Calculated properties

Cr4Ga in R-3m, temperature: 300, mass of: Ga, mass: 27.0 by Boltzmann equation in r2SCAN, with Ga's mass set to 27 (remark: without scattering by spins) → mean lattice thermal conductivity at 300 K by the Boltzmann equation in r2SCAN, with one element's mass changed 35.27 W/(m K), lattice thermal conductivity in its best direction at 300 K by the Boltzmann equation in r2SCAN, with one element's mass changed 35.53 W/(m K), lattice thermal conductivity in its worst direction at 300 K by the Boltzmann equation in r2SCAN, with one element's mass changed 34.76 W/(m K), ratio of the best direction's lattice thermal conductivity to the worst's at 300 K by the Boltzmann equation in r2SCAN, with one element's mass changed 1.02, mean lattice thermal conductivity with one isotope of each element at 300 K by the Boltzmann equation in r2SCAN, with one element's mass changed 39.31 W/(m K), lattice thermal conductivity along a at 300 K by the Boltzmann equation in r2SCAN, with one element's mass changed 35.53 W/(m K)
BeGaNS in No. 156, temperature: 300, grain: 20, mass of: N, mass: 31.0 by Boltzmann equation in r2SCAN, with N's mass set to 31 → mean lattice thermal conductivity at 300 K by the Boltzmann equation in r2SCAN, with one element's mass changed 49.44 W/(m K), lattice thermal conductivity in its best direction at 300 K by the Boltzmann equation in r2SCAN, with one element's mass changed 63.55 W/(m K), lattice thermal conductivity in its worst direction at 300 K by the Boltzmann equation in r2SCAN, with one element's mass changed 21.22 W/(m K), ratio of the best direction's lattice thermal conductivity to the worst's at 300 K by the Boltzmann equation in r2SCAN, with one element's mass changed 2.99, mean lattice thermal conductivity with one isotope of each element at 300 K by the Boltzmann equation in r2SCAN, with one element's mass changed 51.53 W/(m K), mean width of the phonons, as a share of their frequency, at 300 K by the Boltzmann equation in r2SCAN, with one element's mass changed 0.38 %
AlPtTa in No. 216, temperature: 300, mass of: Al, mass: 32.6 by Boltzmann equation in r2SCAN, with Al's mass set to 32.6 → mean lattice thermal conductivity at 300 K by the Boltzmann equation in r2SCAN, with one element's mass changed 45.37 W/(m K), lattice thermal conductivity in its best direction at 300 K by the Boltzmann equation in r2SCAN, with one element's mass changed 45.37 W/(m K), lattice thermal conductivity in its worst direction at 300 K by the Boltzmann equation in r2SCAN, with one element's mass changed 45.37 W/(m K), ratio of the best direction's lattice thermal conductivity to the worst's at 300 K by the Boltzmann equation in r2SCAN, with one element's mass changed 1.00, mean lattice thermal conductivity with one isotope of each element at 300 K by the Boltzmann equation in r2SCAN, with one element's mass changed 45.66 W/(m K), mean width of the phonons, as a share of their frequency, at 300 K by the Boltzmann equation in r2SCAN, with one element's mass changed 0.28 %
AsO3RbSr in No. 198, temperature: 300, mass of: Rb, mass: 132.9 by Boltzmann equation in r2SCAN, with Rb's mass set to 132.9 → mean lattice thermal conductivity at 300 K by the Boltzmann equation in r2SCAN, with one element's mass changed 0.69 W/(m K), lattice thermal conductivity in its best direction at 300 K by the Boltzmann equation in r2SCAN, with one element's mass changed 0.69 W/(m K), lattice thermal conductivity in its worst direction at 300 K by the Boltzmann equation in r2SCAN, with one element's mass changed 0.69 W/(m K), ratio of the best direction's lattice thermal conductivity to the worst's at 300 K by the Boltzmann equation in r2SCAN, with one element's mass changed 1.00, mean lattice thermal conductivity with one isotope of each element at 300 K by the Boltzmann equation in r2SCAN, with one element's mass changed 0.69 W/(m K), mean width of the phonons, as a share of their frequency, at 300 K by the Boltzmann equation in r2SCAN, with one element's mass changed 5.36 %
zinc-blende GeSi in F-43m, temperature: 300, mass of: Si, mass: 72.6 by Boltzmann equation in r2SCAN, with Si's mass set to 72.6 → mean lattice thermal conductivity at 300 K by the Boltzmann equation in r2SCAN, with one element's mass changed 79.43 W/(m K), lattice thermal conductivity in its best direction at 300 K by the Boltzmann equation in r2SCAN, with one element's mass changed 79.43 W/(m K), lattice thermal conductivity in its worst direction at 300 K by the Boltzmann equation in r2SCAN, with one element's mass changed 79.43 W/(m K), ratio of the best direction's lattice thermal conductivity to the worst's at 300 K by the Boltzmann equation in r2SCAN, with one element's mass changed 1.00, mean lattice thermal conductivity with one isotope of each element at 300 K by the Boltzmann equation in r2SCAN, with one element's mass changed 88.36 W/(m K), mean width of the phonons, as a share of their frequency, at 300 K by the Boltzmann equation in r2SCAN, with one element's mass changed 0.32 %
O4Rh2Zn in No. 227, temperature: 300, mass of: Rh, mass: 24.3 by Boltzmann equation in r2SCAN, with Rh's mass set to 24.3 → mean lattice thermal conductivity at 300 K by the Boltzmann equation in r2SCAN, with one element's mass changed 34.34 W/(m K), lattice thermal conductivity in its best direction at 300 K by the Boltzmann equation in r2SCAN, with one element's mass changed 34.34 W/(m K), lattice thermal conductivity in its worst direction at 300 K by the Boltzmann equation in r2SCAN, with one element's mass changed 34.34 W/(m K), ratio of the best direction's lattice thermal conductivity to the worst's at 300 K by the Boltzmann equation in r2SCAN, with one element's mass changed 1.00, mean lattice thermal conductivity with one isotope of each element at 300 K by the Boltzmann equation in r2SCAN, with one element's mass changed 35.02 W/(m K), mean width of the phonons, as a share of their frequency, at 300 K by the Boltzmann equation in r2SCAN, with one element's mass changed 0.80 %
LiAlS2 in I-42d, temperature: 300, mass of: Li, mass: 108.0 by Boltzmann equation in r2SCAN, with Li's mass set to 108 → mean lattice thermal conductivity at 300 K by the Boltzmann equation in r2SCAN, with one element's mass changed 6.45 W/(m K), lattice thermal conductivity in its best direction at 300 K by the Boltzmann equation in r2SCAN, with one element's mass changed 6.48 W/(m K), lattice thermal conductivity in its worst direction at 300 K by the Boltzmann equation in r2SCAN, with one element's mass changed 6.43 W/(m K), ratio of the best direction's lattice thermal conductivity to the worst's at 300 K by the Boltzmann equation in r2SCAN, with one element's mass changed 1.01, mean lattice thermal conductivity with one isotope of each element at 300 K by the Boltzmann equation in r2SCAN, with one element's mass changed 6.71 W/(m K), mean width of the phonons, as a share of their frequency, at 300 K by the Boltzmann equation in r2SCAN, with one element's mass changed 1.79 %
As3CsGeRb4 in No. 62, temperature: 300, mass of: As, mass: 209.0 by Boltzmann equation in r2SCAN, with As's mass set to 209 → mean lattice thermal conductivity at 300 K by the Boltzmann equation in r2SCAN, with one element's mass changed 0.29 W/(m K), lattice thermal conductivity in its best direction at 300 K by the Boltzmann equation in r2SCAN, with one element's mass changed 0.38 W/(m K), lattice thermal conductivity in its worst direction at 300 K by the Boltzmann equation in r2SCAN, with one element's mass changed 0.21 W/(m K), ratio of the best direction's lattice thermal conductivity to the worst's at 300 K by the Boltzmann equation in r2SCAN, with one element's mass changed 1.85, mean lattice thermal conductivity with one isotope of each element at 300 K by the Boltzmann equation in r2SCAN, with one element's mass changed 0.29 W/(m K), mean width of the phonons, as a share of their frequency, at 300 K by the Boltzmann equation in r2SCAN, with one element's mass changed 4.56 %
BCoO3 in No. 167, temperature: 300, grain: 20, mass of: Co, mass: 27.0 by Boltzmann equation in r2SCAN, with Co's mass set to 27 → mean lattice thermal conductivity at 300 K by the Boltzmann equation in r2SCAN, with one element's mass changed 79.59 W/(m K), lattice thermal conductivity in its best direction at 300 K by the Boltzmann equation in r2SCAN, with one element's mass changed 80.14 W/(m K), lattice thermal conductivity in its worst direction at 300 K by the Boltzmann equation in r2SCAN, with one element's mass changed 78.49 W/(m K), ratio of the best direction's lattice thermal conductivity to the worst's at 300 K by the Boltzmann equation in r2SCAN, with one element's mass changed 1.02, mean lattice thermal conductivity with one isotope of each element at 300 K by the Boltzmann equation in r2SCAN, with one element's mass changed 81.32 W/(m K), mean width of the phonons, as a share of their frequency, at 300 K by the Boltzmann equation in r2SCAN, with one element's mass changed 0.32 %
spinel MgO4Rh2 in No. 227, temperature: 300, mass of: Rh, mass: 27.0 by Boltzmann equation in r2SCAN, with Rh's mass set to 27 → mean lattice thermal conductivity at 300 K by the Boltzmann equation in r2SCAN, with one element's mass changed 55.12 W/(m K), lattice thermal conductivity in its best direction at 300 K by the Boltzmann equation in r2SCAN, with one element's mass changed 55.12 W/(m K), lattice thermal conductivity in its worst direction at 300 K by the Boltzmann equation in r2SCAN, with one element's mass changed 55.12 W/(m K), ratio of the best direction's lattice thermal conductivity to the worst's at 300 K by the Boltzmann equation in r2SCAN, with one element's mass changed 1.00, mean lattice thermal conductivity with one isotope of each element at 300 K by the Boltzmann equation in r2SCAN, with one element's mass changed 56.11 W/(m K), mean width of the phonons, as a share of their frequency, at 300 K by the Boltzmann equation in r2SCAN, with one element's mass changed 0.46 %
AlAsO4 in No. 109, temperature: 300, grain: 20, mass of: As, mass: 27.0 by Boltzmann equation in r2SCAN, with As's mass set to 27 → mean lattice thermal conductivity at 300 K by the Boltzmann equation in r2SCAN, with one element's mass changed 39.34 W/(m K), lattice thermal conductivity in its best direction at 300 K by the Boltzmann equation in r2SCAN, with one element's mass changed 46.91 W/(m K), lattice thermal conductivity in its worst direction at 300 K by the Boltzmann equation in r2SCAN, with one element's mass changed 35.55 W/(m K), ratio of the best direction's lattice thermal conductivity to the worst's at 300 K by the Boltzmann equation in r2SCAN, with one element's mass changed 1.32, mean lattice thermal conductivity with one isotope of each element at 300 K by the Boltzmann equation in r2SCAN, with one element's mass changed 39.41 W/(m K), mean width of the phonons, as a share of their frequency, at 300 K by the Boltzmann equation in r2SCAN, with one element's mass changed 0.73 %
BaW6O12 in R-3, temperature: 300, grain: 50, mass of: Ba, mass: 24.0 by Boltzmann equation in r2SCAN, with Ba's mass set to 24 → mean lattice thermal conductivity at 300 K by the Boltzmann equation in r2SCAN, with one element's mass changed 6.04 W/(m K), lattice thermal conductivity in its best direction at 300 K by the Boltzmann equation in r2SCAN, with one element's mass changed 7.88 W/(m K), lattice thermal conductivity in its worst direction at 300 K by the Boltzmann equation in r2SCAN, with one element's mass changed 5.11 W/(m K), ratio of the best direction's lattice thermal conductivity to the worst's at 300 K by the Boltzmann equation in r2SCAN, with one element's mass changed 1.54, mean lattice thermal conductivity with one isotope of each element at 300 K by the Boltzmann equation in r2SCAN, with one element's mass changed 6.06 W/(m K), mean width of the phonons, as a share of their frequency, at 300 K by the Boltzmann equation in r2SCAN, with one element's mass changed 1.39 %
Rb3Re4Te10Tl in No. 146, temperature: 300, mass of: Te, mass: 79.0 by Boltzmann equation in r2SCAN+rVV10, with Te's mass set to 79 → mean lattice thermal conductivity at 300 K by the Boltzmann equation in r2SCAN, with one element's mass changed 0.21 W/(m K), lattice thermal conductivity in its best direction at 300 K by the Boltzmann equation in r2SCAN, with one element's mass changed 0.21 W/(m K), lattice thermal conductivity in its worst direction at 300 K by the Boltzmann equation in r2SCAN, with one element's mass changed 0.20 W/(m K), ratio of the best direction's lattice thermal conductivity to the worst's at 300 K by the Boltzmann equation in r2SCAN, with one element's mass changed 1.06, mean lattice thermal conductivity with one isotope of each element at 300 K by the Boltzmann equation in r2SCAN, with one element's mass changed 0.21 W/(m K), mean width of the phonons, as a share of their frequency, at 300 K by the Boltzmann equation in r2SCAN, with one element's mass changed 5.40 %
CoS2Zn in No. 115, temperature: 300, mass of: Co, mass: 9.0 by Boltzmann equation in r2SCAN+rVV10, with Co's mass set to 9 (remark: without scattering by spins) → mean lattice thermal conductivity at 300 K by the Boltzmann equation in r2SCAN, with one element's mass changed 28.72 W/(m K), lattice thermal conductivity in its best direction at 300 K by the Boltzmann equation in r2SCAN, with one element's mass changed 32.12 W/(m K), lattice thermal conductivity in its worst direction at 300 K by the Boltzmann equation in r2SCAN, with one element's mass changed 21.93 W/(m K), ratio of the best direction's lattice thermal conductivity to the worst's at 300 K by the Boltzmann equation in r2SCAN, with one element's mass changed 1.46, mean lattice thermal conductivity with one isotope of each element at 300 K by the Boltzmann equation in r2SCAN, with one element's mass changed 31.15 W/(m K), lattice thermal conductivity along a at 300 K by the Boltzmann equation in r2SCAN, with one element's mass changed 32.12 W/(m K)
CuAuSiTe3 in Cc, temperature: 300, mass of: Au, mass: 107.9 by Boltzmann equation in r2SCAN, with Au's mass set to 107.9 → mean lattice thermal conductivity at 300 K by the Boltzmann equation in r2SCAN, with one element's mass changed 0.84 W/(m K), lattice thermal conductivity in its best direction at 300 K by the Boltzmann equation in r2SCAN, with one element's mass changed 0.88 W/(m K), lattice thermal conductivity in its worst direction at 300 K by the Boltzmann equation in r2SCAN, with one element's mass changed 0.81 W/(m K), ratio of the best direction's lattice thermal conductivity to the worst's at 300 K by the Boltzmann equation in r2SCAN, with one element's mass changed 1.08, mean lattice thermal conductivity with one isotope of each element at 300 K by the Boltzmann equation in r2SCAN, with one element's mass changed 0.85 W/(m K), mean width of the phonons, as a share of their frequency, at 300 K by the Boltzmann equation in r2SCAN, with one element's mass changed 6.00 %
Lu2O2Se in No. 164, temperature: 300, mass of: Lu, mass: 45.0 by Boltzmann equation in r2SCAN+rVV10, with Lu's mass set to 45 → mean lattice thermal conductivity at 300 K by the Boltzmann equation in r2SCAN, with one element's mass changed 17.05 W/(m K), lattice thermal conductivity in its best direction at 300 K by the Boltzmann equation in r2SCAN, with one element's mass changed 18.43 W/(m K), lattice thermal conductivity in its worst direction at 300 K by the Boltzmann equation in r2SCAN, with one element's mass changed 14.31 W/(m K), ratio of the best direction's lattice thermal conductivity to the worst's at 300 K by the Boltzmann equation in r2SCAN, with one element's mass changed 1.29, mean lattice thermal conductivity with one isotope of each element at 300 K by the Boltzmann equation in r2SCAN, with one element's mass changed 17.84 W/(m K), mean width of the phonons, as a share of their frequency, at 300 K by the Boltzmann equation in r2SCAN, with one element's mass changed 0.86 %
BaBi2Mg2 in No. 164, temperature: 300, mass of: Ba, mass: 40.1 by Boltzmann equation in r2SCAN+rVV10, with Ba's mass set to 40.1 → mean lattice thermal conductivity at 300 K by the Boltzmann equation in r2SCAN, with one element's mass changed 5.60 W/(m K), lattice thermal conductivity in its best direction at 300 K by the Boltzmann equation in r2SCAN, with one element's mass changed 5.90 W/(m K), lattice thermal conductivity in its worst direction at 300 K by the Boltzmann equation in r2SCAN, with one element's mass changed 5.00 W/(m K), ratio of the best direction's lattice thermal conductivity to the worst's at 300 K by the Boltzmann equation in r2SCAN, with one element's mass changed 1.18, mean lattice thermal conductivity with one isotope of each element at 300 K by the Boltzmann equation in r2SCAN, with one element's mass changed 5.63 W/(m K), mean width of the phonons, as a share of their frequency, at 300 K by the Boltzmann equation in r2SCAN, with one element's mass changed 1.10 %
Sc2HfS5 in C2/m, temperature: 300, mass of: Sc, mass: 175.0 by Boltzmann equation in r2SCAN+rVV10, with Sc's mass set to 175 → mean lattice thermal conductivity at 300 K by the Boltzmann equation in r2SCAN, with one element's mass changed 5.71 W/(m K), lattice thermal conductivity in its best direction at 300 K by the Boltzmann equation in r2SCAN, with one element's mass changed 8.26 W/(m K), lattice thermal conductivity in its worst direction at 300 K by the Boltzmann equation in r2SCAN, with one element's mass changed 2.66 W/(m K), ratio of the best direction's lattice thermal conductivity to the worst's at 300 K by the Boltzmann equation in r2SCAN, with one element's mass changed 3.11, mean lattice thermal conductivity with one isotope of each element at 300 K by the Boltzmann equation in r2SCAN, with one element's mass changed 5.73 W/(m K), mean width of the phonons, as a share of their frequency, at 300 K by the Boltzmann equation in r2SCAN, with one element's mass changed 2.00 %
AgAsCuP3 in No. 14, temperature: 300, mass of: Ag, mass: 6.9 by Boltzmann equation in r2SCAN+rVV10, with Ag's mass set to 6.9 → mean lattice thermal conductivity at 300 K by the Boltzmann equation in r2SCAN, with one element's mass changed 3.71 W/(m K), lattice thermal conductivity in its best direction at 300 K by the Boltzmann equation in r2SCAN, with one element's mass changed 4.05 W/(m K), lattice thermal conductivity in its worst direction at 300 K by the Boltzmann equation in r2SCAN, with one element's mass changed 3.09 W/(m K), ratio of the best direction's lattice thermal conductivity to the worst's at 300 K by the Boltzmann equation in r2SCAN, with one element's mass changed 1.31, mean lattice thermal conductivity with one isotope of each element at 300 K by the Boltzmann equation in r2SCAN, with one element's mass changed 3.72 W/(m K), mean width of the phonons, as a share of their frequency, at 300 K by the Boltzmann equation in r2SCAN, with one element's mass changed 2.12 %
pyrochlore O7Pr2Sn2, temperature: 300, mass of: Sn, mass: 195.1 by Boltzmann equation in r2SCAN+rVV10, with Sn's mass set to 195.1 → mean lattice thermal conductivity at 300 K by the Boltzmann equation in r2SCAN, with one element's mass changed 7.43 W/(m K), lattice thermal conductivity in its best direction at 300 K by the Boltzmann equation in r2SCAN, with one element's mass changed 7.43 W/(m K), lattice thermal conductivity in its worst direction at 300 K by the Boltzmann equation in r2SCAN, with one element's mass changed 7.43 W/(m K), ratio of the best direction's lattice thermal conductivity to the worst's at 300 K by the Boltzmann equation in r2SCAN, with one element's mass changed 1.00, mean lattice thermal conductivity with one isotope of each element at 300 K by the Boltzmann equation in r2SCAN, with one element's mass changed 7.49 W/(m K), mean width of the phonons, as a share of their frequency, at 300 K by the Boltzmann equation in r2SCAN, with one element's mass changed 2.40 %
In6TeO12 in R-3, temperature: 300, mass of: In, mass: 45.0 by Boltzmann equation in r2SCAN, with In's mass set to 45 → mean lattice thermal conductivity at 300 K by the Boltzmann equation in r2SCAN, with one element's mass changed 6.30 W/(m K), lattice thermal conductivity in its best direction at 300 K by the Boltzmann equation in r2SCAN, with one element's mass changed 7.47 W/(m K), lattice thermal conductivity in its worst direction at 300 K by the Boltzmann equation in r2SCAN, with one element's mass changed 5.72 W/(m K), ratio of the best direction's lattice thermal conductivity to the worst's at 300 K by the Boltzmann equation in r2SCAN, with one element's mass changed 1.31, mean lattice thermal conductivity with one isotope of each element at 300 K by the Boltzmann equation in r2SCAN, with one element's mass changed 6.31 W/(m K), mean width of the phonons, as a share of their frequency, at 300 K by the Boltzmann equation in r2SCAN, with one element's mass changed 2.30 %
pyrochlore Gd2Ge2O7, temperature: 300, mass of: Gd, mass: 45.0 by Boltzmann equation in r2SCAN, with Gd's mass set to 45 (remark: without scattering by spins) → mean lattice thermal conductivity at 300 K by the Boltzmann equation in r2SCAN, with one element's mass changed 7.63 W/(m K), lattice thermal conductivity in its best direction at 300 K by the Boltzmann equation in r2SCAN, with one element's mass changed 7.63 W/(m K), lattice thermal conductivity in its worst direction at 300 K by the Boltzmann equation in r2SCAN, with one element's mass changed 7.63 W/(m K), ratio of the best direction's lattice thermal conductivity to the worst's at 300 K by the Boltzmann equation in r2SCAN, with one element's mass changed 1.00, mean lattice thermal conductivity with one isotope of each element at 300 K by the Boltzmann equation in r2SCAN, with one element's mass changed 7.68 W/(m K), lattice thermal conductivity along a at 300 K by the Boltzmann equation in r2SCAN, with one element's mass changed 7.63 W/(m K)
zincblende MgSe, temperature: 300, mass of: Se, mass: 32.1 by Boltzmann equation in r2SCAN, with Se's mass set to 32.1 → mean lattice thermal conductivity at 300 K by the Boltzmann equation in r2SCAN, with one element's mass changed 30.96 W/(m K), lattice thermal conductivity in its best direction at 300 K by the Boltzmann equation in r2SCAN, with one element's mass changed 30.96 W/(m K), lattice thermal conductivity in its worst direction at 300 K by the Boltzmann equation in r2SCAN, with one element's mass changed 30.96 W/(m K), ratio of the best direction's lattice thermal conductivity to the worst's at 300 K by the Boltzmann equation in r2SCAN, with one element's mass changed 1.00, mean lattice thermal conductivity with one isotope of each element at 300 K by the Boltzmann equation in r2SCAN, with one element's mass changed 32.96 W/(m K), mean width of the phonons, as a share of their frequency, at 300 K by the Boltzmann equation in r2SCAN, with one element's mass changed 0.78 %
Al3GaN4 in No. 215, temperature: 300, mass of: Ga, mass: 27.0 by Boltzmann equation in r2SCAN, with Ga's mass set to 27 → mean lattice thermal conductivity at 300 K by the Boltzmann equation in r2SCAN, with one element's mass changed 236.29 W/(m K), lattice thermal conductivity in its best direction at 300 K by the Boltzmann equation in r2SCAN, with one element's mass changed 236.29 W/(m K), lattice thermal conductivity in its worst direction at 300 K by the Boltzmann equation in r2SCAN, with one element's mass changed 236.29 W/(m K), ratio of the best direction's lattice thermal conductivity to the worst's at 300 K by the Boltzmann equation in r2SCAN, with one element's mass changed 1.00, mean lattice thermal conductivity with one isotope of each element at 300 K by the Boltzmann equation in r2SCAN, with one element's mass changed 241.39 W/(m K), mean width of the phonons, as a share of their frequency, at 300 K by the Boltzmann equation in r2SCAN, with one element's mass changed 0.20 %